{"compound": "Ge(110):H with one H on every top-layer Ge atom, after uptake of 0.7 HF per nm²", "system": "reaction HF(g) → HF(surface, split or whole), 1.36 nm² cell", "method": "HSE06//r2SCAN+rVV10", "remark": "r2SCAN+rVV10 missed its lab check on metals; a rebuilt layer, which a real surface needn't reach", "avg. reaction energy, zero to current coverage [eV]": 0.33}